First-principles data

Q: What does HSE06-D3(BJ) on r²SCAN+rVV10 geometries give for a parallel bilayer of GaSe-type InS on SnSe2 midway between AbC AbbA and AbC BccB stacking (stacking written from the bottom layer up, anion sites capitalized, lattice mismatch fully accommodated by strain) (remark: not checked against measurements)?
A: The out-of-plane potential difference (top minus bottom, in vacuum) is 1.6 mV.

Task: estimate the HSE06 result for an O monovacancy close to the am-SiO2/beta-Ga2O3(-201) heterointerface (at a depth of 1.3 Å in amorphous SiO2 from interface 2, 2-fold coordinated by Si) (remark: one site in one model; a metastable level; this method missed its lab check).
Answer: defect level (+1/0) above EV of a-SiO2 3.24 eV and EC − Et (+1/0, a-SiO2) 4.23 eV

Q: What does HSE06 give for the Si–O complex (Si_Hf–O_i) in Hf1 O4 Zr1 (Pc) (polar orthorhombic phase, Hf and Zr in alternate (001) planes, charge +1, spin 1/2, about C1 symmetry, nucleus: O with 1 O at 1.31 Å, 1 Hf at 2.28 Å and 1 Zr at 2.31 Å, 1.31 Å from the atom with the most spin) (remark: this charge is never the stable one)?
A: The ¹⁷O HFC principal value Aii (lowest in magnitude) is 29.0 MHz, the ¹⁷O HFC principal value Aii (second largest in magnitude) is 33.1 MHz, the oxygen-17 hyperfine interaction tensor eigenvalue farthest from zero is -142 MHz and the A_iso^core(¹⁷O) is 45.6 MHz.

Q: What does r²SCAN ΔSCF on r²SCAN+rVV10 geometries give for an N atom (bonded to 2 C, and to Ti of the surface; one of 2 alike) of intact adsorbed Sn(NMe2)4 on bare C54-TiSi2(001) (coverage 0.64 per nm²) (remark: its lab check passed, but had no case like this; the thin slab distorts; the surface is metastable, as it has a lower form; partly dissociated, with a bond stretched by over 18%; at best metastable, as a reacted form is lower)?
A: The N 1s core-level binding energy relative to EF (calibrated against one experimental peak) is 397.99 eV.

Task: estimate the r²SCAN+rVV10 result for the reaction As-As + H2 → As-H + H-As of one molecule with one As-As bond in As2Se3 with an amorphous structure (one bond chosen as typical (2.54 Å), attacked As coordinated by 2 Se and 1 As, leaving As by 2 Se and 1 As, angles to the bond 86°, 96°) (remark: not checked against measurements; a learned potential made the glass).
Answer: pre-reaction complex (PRC) formation energy from the free gas molecule and the empty glass host 0.16 eV

Task: estimate the r²SCAN result for polar orthorhombic (Pca21) Hf0.5Zr0.5O2 with Tb on 18.8% of the cation sites and compensating vacancies on 4.69% of the O sites (stress-free, one quasi-random Hf13Zr13Tb6O61 cell, uniform polarization reversal with oxygen crossing the cation planes, through Pbcm) (remark: not checked against measurements; the polar phase is strongly distorted; a more distorted form of the stress-free polar phase is lower).
Answer: polarization switching barrier 132.4 meV per formula unit, reaction energy of polarization switching, E_final − E_initial, without dopant rearrangement 39.2 meV per formula unit and spontaneous polarization Ps (half the switched charge along c) 71.9 μC/cm2

Task: estimate the r²SCAN result for a Mg-on-Ti substitution in anatase TiO2 (I41/amd) (spin magnetic moments of 1 and 0 μB in charge states -1 and -2, respectively) (remark: one charge is never the lowest (negative U); the host also self-traps holes; such energies were too low in their lab check).
Answer: optical ionization energy (vertical) for hole detrapping from charge -1 1.49 eV

Task: estimate the ωB97M-V/SMD//B3LYP-D4 result for Ti–O bond cleavage in Ti(OH)F2-OTi(OH)3 (a cluster model of TiO2) by OH⁻ in aqueous solution (3 extra explicit H2O, [etchant] = 1 M, hydrolysis pathway) (remark: this method missed its lab check; the change with temperature is unreliable; the metal has fewer neighbors than in many solids, so may react far more easily than its film; the metal may hold too few waters; ωB97M-V's barriers on metals are below measured ones; forms with a further bridge, which can be much lower, were left out).
Answer: Gibbs free energy of activation ΔG‡ at 80 °C for the greatest climb from the reactants or any previously reached minimum 38.2 kJ mol⁻¹ and log10(k_Eyring/s⁻¹) per bond at 80 °C with 1 mol/L etchant 7.2

Task: estimate the rev-vdW-DF2 result for the reaction Ru(PhEt)(chd)* + O* → Ru(chd)* + cyclo[C(CH2CH3)(O)CHCHCHCHCH]* on Ru(0001) precovered with 5.0 O per nm² (1.59 nm² cell, PhEt: ethylbenzene, chd: 1,3-cyclohexadiene) (remark: this method missed its lab check on clean surfaces' barriers; the clean surface's value is doubtful; only an estimate, as no saddle converged; the clean surface's cell may differ in width).
Answer: change in transition-state energy from the clean surface, with both energies relative to the gas 0.84 eV

Task: estimate the PBE0-D3(BJ)//ωB97X-D3(BJ) result for Hf(NH2)2I2 + NH3 → Hf(NH2)3I + HI (gas-phase protonolysis) (remark: the same calculation in ωB97M-V missed its lab check on transition metals' reaction enthalpies).
Answer: ΔH_rxn at 298 K 81.6 kJ mol⁻¹

Task: estimate the one-shot HSE06 on r²SCAN+rVV10 orbitals and geometries result for a free-standing (100) film of 6 cation layers cut from body-centred tetragonal (P42/mnm) ZnO (indexed on a 5.5 × 5.5 × 3.3 Å cell, 2×1 cell, with 2 HF taken up on each face per 36 Å² cell) (remark: not checked against measurements).
Answer: surface formation energy (mean of both faces, relative to the crystal and free HF at 0 K) -0.34 J/m2, energy above the bulk hexagonal wurtzite phase (P63mc) plus free HF at 0 K -11.7 meV per cation, relative energy of the parent bulk structure with respect to wurtzite (P63mc) 50.7 meV per cation and total-energy change on adsorption per HF added to the pristine slab (negative if stabilizing) -1.122 eV

Q: What does PBEsol give for Ru at the coincidence interface of Mo(110) with N-terminated WC-type TaN(0001) (one solute atom per 1.05 nm², matched at 15:14 surface cells, rotated by 0.4°, TaN strained by 1.4% and -0.7%) (remark: the same calculation in r2SCAN missed its lab check; an idealized interface, with no sites tried inside the TaN; the fracture surfaces are metastable)?
A: The Rice-Wang change in work of separation per solute atom, solute on the TaN fracture surface (negative if embrittling) is 0.93 eV.